Simulation summary

r2SCAN+rVV10 run on PdRu2Nb4Te12 (20-1) surface (space group C2/m, No. 12) finished: vacuum work function = 5.07 eV
DFT (r2SCAN) run on Zr5O2 (112) surface (space group C2/c, No. 15) finished: vacuum work function = 3.64 eV
DFT (r2SCAN) run on PtTe5 (001) surface (space group P2/m, No. 10) finished: vacuum work function = 4.50 eV
DFT (r2SCAN) run on NbMn2Ni9 (113) surface (space group P4/mmm, No. 123) finished: vacuum work function = 4.71 eV
DFT (r2SCAN) run on MgHf2Ni9 (10-11) surface (space group R-3m, No. 166) finished: vacuum work function = 4.07 eV
DFT (r2SCAN) run on NaPd3S4 (211) surface (space group Pm-3n, No. 223) finished: vacuum work function = 4.99 eV
DFT (r2SCAN) run on Zr3NiN (130) surface (space group Cmcm, No. 63), no spin finished: vacuum work function = 3.70 eV
DFT (r2SCAN) run on NiIrGe2 (11-1) surface (space group P2_1/m, No. 11), no spin finished: vacuum work function = 4.87 eV
DFT (r2SCAN) run on NbGaGe (010) surface (space group Fdd2, No. 43) finished: vacuum work function = 3.81 eV
DFT (r2SCAN) run on SrPtSi3 (100) surface (space group I4mm, No. 107) finished: vacuum work function = 3.86 eV
DFT (r2SCAN) run on Fe12Rh (41-50) surface (space group R-3, No. 148) finished: vacuum work function = 4.64 eV
DFT (r2SCAN) run on MnFeAl (103) surface (space group P4/nmm, No. 129) finished: vacuum work function = 4.64 eV
DFT (r2SCAN) run on TiZnGa2 (space group P4/mmm), (101) surface finished: vacuum work function = 4.10 eV
DFT (r2SCAN) run on Sc3MgAg4 (111) surface (space group P4/mmm, No. 123) finished: vacuum work function = 3.61 eV
DFT (r2SCAN) run on sodium thallide (111) surface (space group Fd-3m, No. 227) finished: vacuum work function = 2.50 eV
r2SCAN+rVV10 run on Hf2CS MAX phase (10-10) surface finished: vacuum work function = 3.37 eV
DFT (r2SCAN) run on Zr9O2N4 (10-12) surface (space group P-3c1, No. 165) finished: vacuum work function = 2.98 eV
DFT (PBEsol) run on CrB-type HfAl (041) surface finished: vacuum work function = 4.44 eV
DFT (r2SCAN) run on yttrium dialuminide (311) surface (space group Fd-3m, No. 227) finished: vacuum work function = 3.61 eV
DFT (r2SCAN) run on LaMgAl4 (11-24) surface (space group P6/mmm, No. 191) finished: vacuum work function = 3.82 eV
DFT (r2SCAN) run on MnFe2Sn3 (221) surface (space group Cmmm, No. 65) finished: vacuum work function = 4.24 eV
r2SCAN+rVV10 run on Zr3BiTe (001) surface (space group P4/nmm, No. 129) finished: vacuum work function = 4.26 eV
DFT (r2SCAN) run on Ni2Sn (11-20) surface (space group P6_3/mmc, No. 194), no spin finished: vacuum work function = 4.65 eV
DFT (r2SCAN) run on AcIr3Ga2 (space group P6/mmm), (11-21) surface finished: vacuum work function = 4.08 eV
RPBE run on FeCo2 (110) surface (space group P4/mmm, No. 123) finished: vacuum work function = 4.63 eV
DFT (r2SCAN) run on TaNb4Sb4 (110) surface (space group I4/m, No. 87) finished: vacuum work function = 4.14 eV
r2SCAN+rVV10 run on Cu2HgSnTe4 (space group I-42m), (102) surface finished: vacuum work function = 5.13 eV
DFT (r2SCAN) run on Mo2NiP (011) surface (space group P2_1/m, No. 11), no spin finished: vacuum work function = 4.75 eV
DFT (PBEsol) run on HfNi6Si4 (20-25) surface (space group R-3m, No. 166), no spin finished: vacuum work function = 4.89 eV
DFT (r2SCAN) run on Pd2HfGa (space group Fm-3m), (111) surface finished: vacuum work function = 4.82 eV
DFT (r2SCAN) run on Zr5Pt3 (space group P63/mcm), (10-12) surface finished: vacuum work function = 3.89 eV
DFT (r2SCAN) run on Ti8C3N2 (111) surface (space group C2/m, No. 12) finished: vacuum work function = 3.41 eV